First-principles data

* calcium atom replacing tungsten in a free-standing 2H-WSe2 monolayer: r2SCAN+rVV10 + SOC (remark: such values missed their lab check) E(-1/-2) - E_VBM 1.51 eV, E_CBM - E(-1/-2) -0.10 eV, ε(-1/-2) vs. vacuum -3.58 eV
* CH3CH2CH2_ads → CH3CH2CH_ads + H_ads on silicon-terminated Mo5Si3(110): harmonic transition-state theory on r2SCAN+rVV10//rev-vdW-DF2 (remark: the same calculation in rev-vdW-DF2 missed its lab check on barriers; the barrier may be too low, as DFT didn't follow the whole path) log10(k_1/s⁻¹), forward step, T = 200 °C 5.2, log10(k_1/s⁻¹), forward step, T = 300 °C 6.6, log10(k_1/s⁻¹), forward step, T = 400 °C 7.6, log₁₀(k_−1/s⁻¹), reverse step, per site with θ = 1 for each reacting adsorbate, T = 300 °C 4.8
* Ge-doped AlSb (F-43m, 5.4×10²⁰ cm⁻³, 3.12% of Al sites substituted), ordered doping with neutral centers, lattice parameters constrained to undoped r2SCAN+rVV10 values, excluding spin-orbit coupling: r2SCAN (remark: not checked against measurements) relative conduction band velocity at E_F assuming one electron per dopant (doped over undoped, with the dopant-array band-folding correction) 0.96, conduction-band unfolding weight at the nominal Fermi energy for one electron per impurity 79 %, Ge character of the CB (at E_F for 1 e⁻ per dopant) 3.5 %, projected weight of the undoped conduction band on the atom to be replaced, at the level one electron per dopant would reach 1.4 %
* a-InGaZnO4 terminated by OH at an areal density of 6.9 nm⁻², band of the antisymmetric W-F stretch of F bonded to W (mixed with the W-O stretch of OH bonded to Ga and W; the lower in wavenumber of 2 such; one mode per cell) at the reacting site before the step O-WF5* + H2O → O-WF4(OH)* + HF (earlier: WF6 binds at O-H and loses F as HF), cell area 1.2 nm²: r2SCAN+rVV10 (remark: such values missed their lab check in r2SCAN+rVV10; one small patch, and a learned potential made the glass; less sure, as it couples to atoms that were held) band position (harmonic approximation) 545 1/cm, ν̃_harm with H replaced by ²H 543 1/cm
* (0001)-oriented α-Al2O3 with its surface hydroxylated to 15.3 bridging OH per nm², Al atom (in CH3Al; bonded to C, and to 3 O of the surface) of the adsorbed product of the step O-H* + O-AlMe2* → (O)2AlMe* + CH4 (earlier: AlMe3 monomer binds at O-H and loses Me as CH4), 0.73 nm⁻² coverage: HSE06 ΔSCF on r2SCAN+rVV10 geometries (remark: its lab check passed, but had no case like this; the product may have lower forms) Al 2p3/2 binding energy shift relative to the substrate peak -0.23 eV
* zirconium silicate (ZrSiO4) (space group I4_1/amd), missing O atom neighboring interstitial H (v_O–H_i), charge +1, Cs symmetry, local vibrational mode: the highest of 2, mainly a stretch of Si-H: RPBE at r2SCAN's lattice (remark: the H fills the vacancy; rough, as the stretch pulls hard on its neighbours) harmonic wavenumber ν̃ 2037 1/cm
* gas-phase oxidative addition of HI to IrCl3 to form IrHCl3I: transition-state theory with Eckart tunneling on r2SCAN-D4//ωB97X-D3(BJ) (remark: the same calculation in ωB97M-V missed its lab check on rates; overstated, as the saddle lies below the reactants; may be far slower at low pressure; strong spin-orbit coupling is left out) log10 k at 100 °C (high-pressure limit, k in cm³ molecule⁻¹ s⁻¹) -9.6, log10 k at 200 °C (high-pressure limit, k in cm³ molecule⁻¹ s⁻¹) -9.6, log10 k at 300 °C (high-pressure limit, k in cm³ molecule⁻¹ s⁻¹) -9.6, log10 k at 400 °C (high-pressure limit, k in cm³ molecule⁻¹ s⁻¹) -9.8
* Au monomer on Zn(0001): transition-state theory on RPBE with r2SCAN+rVV10's prefactor (remark: the same calculation in r2SCAN+rVV10 missed its lab check on barriers; the prefactor is assumed, and may be tenfold off) adatom-surface atom exchange rate per path at 25 °C 290 s⁻¹, adatom-surface atom exchange rate per path at 100 °C 25000 s⁻¹, adatom-surface atom exchange rate per path at 250 °C 4e+06 s⁻¹, adatom-surface atom exchange rate per path at 400 °C 6.7e+07 s⁻¹
* SiHI2 adsorbed on a Ni/Si-terminated NiSi(111) slab already carrying 0.6 iPr-dad per nm², 1.54 nm² cell, iPr-dad: 1,4-diisopropyl-1,4-diazabutadiene: rev-vdW-DF2 (remark: this method missed its lab check on clean surfaces) ΔE_f (vs. HI(g), SiH4(g), H2(g)) -2.78 eV
* O transport along the Σ9 (114) symmetric [1-10]-tilt grain boundary in face-centered cubic Ir: PBEsol (remark: the same calculation in r2SCAN missed its lab check) Q ∥ [1-10] (incl. any defect formation) 0.54 eV, Q ∥ [22-1] (incl. any defect formation) 2.73 eV, activation energy in the easiest direction minus the bulk value -2.11 eV, Q_gb,min − Q_bulk + E_seg -3.66 eV
* rutile SnO2(110) with 4.7 H/nm² adsorbed on the clean surface, 1.29 nm² surface cell: r2SCAN+rVV10 (remark: a rebuilt layer, which a real surface needn't reach; electrons probably enter the slab's conduction band, so it's sensitive to the cell and method; sensitive to the slab's thickness) number of broken back bonds per cell 3
* silicon (Si), substitutional Zn neighboring interstitial Na (Zn_Si–Na_i), charge 0, spin 1/2, about Cs symmetry, nucleus: Si with 4 Si at 2.35 to 2.36 Å, 6.05 Å from the atom with the most spin, mean of 2 alike: HSE06 (remark: probably depends on the cell's size; the isotropic part lacks core polarization) isotropic part of the ²⁹Si hyperfine tensor -7.04 MHz, anisotropic part b of the silicon-29 hyperfine interaction (where A∥ = a + 2b) -3.67 MHz
* hafnium carbide (HfC) (space group Fm-3m), Si diffusion by exchange with a vacancy, C-substitutional, in a pair with V_C, rich limits at Δμ_i = 0 or zero vacancy formation energy, whichever is reached first, without other compounds: optB86b-vdW on r2SCAN geometries (remark: the same calculation in r2SCAN missed its lab check; diffusion in real samples may be far faster) Q with thermal equilibrium vacancies (Hf-rich limit) 2.97 eV, Q with thermal equilibrium vacancies (C-rich limit) 4.39 eV
* Al6Re (space group Cmcm), interstitial Cl: RPBE + defect scattering theory (remark: not checked against measurements; only the initial slope, as a whole at.% may add far less; a host atom left its site as it relaxed) orientationally averaged specific residual resistivity (dilute limit) 46.5 μΩ cm per at.%
* H interstitial near the interface between HfO2 and In-terminated InP(001), 1.3 Å into the InP from interface 2, the lower cation-terminated (001) face of InP against HfO2, bonded to 1 O at charge +1, bonded to 1 Hf + 1 In at charge -1: HISS (remark: one site in one model; one charge is only metastable; its depth differs with its charge; the same calculation in HSE06 missed its lab check) ε(+1/0) − E_VBM, InP 3.53 eV, ε(+1/-1) − E_VBM, InP 2.20 eV
* amorphous InZnO_x (In/Zn = 1/2), In atom (bonded to 5 O; 3.21 Å from the defect) at interstitial H (charge -1; as a hydroxyl; nearest metals Zn at 2.3 Å, Zn at 2.4 Å, In at 2.8 Å, Zn at 3.0 Å and In at 3.0 Å): r2SCAN (remark: not checked against measurements; a learned potential made the glass; it may ionize in a larger cell; metals trap two of the electrons, and in HSE06 such forms are almost never as stable as charge +1; without the cell's charged background, about 0.2 eV higher per unit of positive charge; with the core hole its sign may differ) initial-state In 1s binding energy relative to the average for indium in the defect-free film -0.24 eV, ΔE_B(In 1s, initial state) with respect to the same site in the defect-free cell -0.17 eV
* amorphous 1:3:2 indium-gallium-zinc oxide, Ga atom (bonded to 4 O; 1.86 Å from the defect) at an O vacancy (charge +2; the missing O was bonded to 3 Ga; nearest metals Ga at 1.9 Å, Ga at 2.1 Å, Ga at 2.4 Å, Ga at 3.3 Å and Ga at 3.3 Å): r2SCAN (remark: not checked against measurements; a learned potential made the glass; includes a lasting rearrangement of the glass; without the cell's charged background, about 0.2 eV higher per unit of positive charge; with the core hole its sign may differ) initial-state Ga 1s binding energy relative to the average for gallium in the defect-free film 0.61 eV, ΔE_B(Ga 1s, initial state) with respect to the same site in the defect-free cell 0.34 eV
* amorphous 3:1:2 indium-gallium-zinc oxide, O atom (bonded to 2 In and 2 Zn; 3.62 Å from the defect) at an O vacancy (charge +2; the missing O was bonded to 3 In; nearest metals In at 2.5 Å, In at 2.6 Å, In at 3.0 Å, Zn at 3.2 Å and Zn at 3.4 Å): LAK on r2SCAN geometries (remark: such values missed their lab check; a learned potential made the glass) electric quadrupole coupling constant C_Q of the O-17 nucleus -2.21 MHz
* alpha-titanium, substitutional Rh (Rh_Ti): r2SCAN (remark: the same calculation in PBEsol missed its lab check) relaxation volume ΔV_rel -6.0 Å^3, dE_f/dε for biaxial strain in the (001) plane, tension positive 36 meV/%, strain derivative of the defect formation energy under uniaxial tension along [100] 11 meV/%
* Ge(100)-(2×1), with one Br on each dimer atom, etch step (*Ge)GeBr3 + HCl(g) → *GeH + GeBr3Cl(g) (HCl breaking the last Ge-Ge back bond; once the site has reacted with 2 Br2), 1.28 nm² cell: HSE06-D3(BJ)//r2SCAN+rVV10 with a ωB97M-V cluster correction (remark: r2SCAN+rVV10 missed its lab check on barriers; a barrierless path may exist; a higher saddle may lie on the way; includes the strain of a crowded layer; other bonds change too; the saddle covers only a later part of the step) E_act (measured from the beginning of the reaction pathway) 1.19 eV, transition-state energy minus the sum of the isolated reactant energies 0.15 eV
* CH3CH2I* decomposition to CH2CH2I* and H* on the (110) face of molybdenum carrying 2.3 acetylacetonate groups per square nanometer, 1.75 nm² cell, acac: acetylacetonate: rev-vdW-DF2 (remark: this method missed its lab check on clean surfaces' barriers; the layer has a lower arrangement that the search missed; the path may rise further; only an estimate, as no saddle converged; a reactant or product has no intact minimum; further bonds break past the saddle) activation energy (E_a) relative to the adsorbed reactant state 0.28 eV
* amorphous InGaO_x (In/Ga = 3/1), O atom (bonded to 3 In; 2.99 Å from the defect) at an O vacancy (charge 0; the missing O was bonded to 2 In and 1 Ga; nearest metals In at 1.6 Å, Ga at 1.6 Å, In at 2.3 Å, In at 3.2 Å and Ga at 3.5 Å): LAK on r2SCAN geometries (remark: such values missed their lab check; a learned potential made the glass) electric quadrupole coupling constant C_Q of the O-17 nucleus 4.72 MHz
* gallium nitride (GaN), Cd substitutional on Ga neighboring a Fe substitutional on Ga (Cd_Ga–Fe_Ga), net charge -1, electron spin 5/2, roughly Cs local symmetry: PBEsol on HSE06 geometries spin population summed over all Cd atoms 0.02 electrons, spin population summed over all Fe atoms 3.80 electrons, spin population summed over all Ga atoms 0.17 electrons, spin population summed over all N atoms 1.00 electrons
* bare (001)-oriented monoclinic HfO2 surface, ordered monolayer of the phosphonic acid C11H26NO3P (R-PO(OH)2 → RPO3H* + H*, R = 11-aminoundecyl, H* on a surface anion), areal density 3.79 nm⁻², 1-molecule supercell: BEEF-vdW on rev-vdW-DF2 geometries (remark: this kind of calculation missed its lab check; such changes were mostly too negative; the surface may rebuild to a lower form) surface-dipole contribution to the work function change on coating (vacuum-level step, no band bending) -2.37 eV